Calculated properties

Q: What does DFT-PBEsol give for CdZn₃O₄ (cadmium zinc oxide) (No. 115)?
A: The formation energy is -1.33 eV per atom.

Q: What does DFT-HSE06 give for Na₂InI₃ (sodium indium iodide) (No. 71)?
A: The calculated smallest direct gap is 2.982 eV.

Task: estimate the DFT-PBEsol result for rock-salt CaO (Fm-3m) (-2% biaxial strain in the (110) plane).
Answer: energy relative to the unstrained cell 9.199 meV/atom and mean in-plane stress, positive in tension -5.282 GPa

Task: estimate the PET-MAD-S 1.6 (machine-learned potential) result for Ca₂HgCuP₂ (calcium mercury copper phosphide) (No. 187).
Answer: lowest optical phonon at the zone centre (negative if imaginary) -63.36 cm⁻¹

Task: estimate the r2SCAN+D3(BJ) result for Li₂Au₂TiS₄ (lithium gold titanium sulfide) (No. 121).
Answer: hole mass (harmonic mean over directions) 0.571 m_e and highest zone-centre vibration of the computed cell 421.2 cm⁻¹

Task: estimate the DFT-HSE06 result for Ag3PO4 (P-3m1) (-0.5% uniaxial strain along [11-20]).
Answer: calculated band gap 1.71 eV

Task: estimate the rVV10 result for MoOBr₂Cl₂ (No. 1).
Answer: volume 24.4 Å³ per atom

Task: estimate the PET-OMat-S (machine-learned potential) result for Ti4ZnAlN2 (P-6m2).
Answer: shear modulus (Hill average) 90.65 GPa, Young's modulus (Hill average) 221.7 GPa, elastic constant C11 256.6 GPa, elastic constant C12 64.13 GPa, elastic constant C13 77.96 GPa and elastic constant C33 247.6 GPa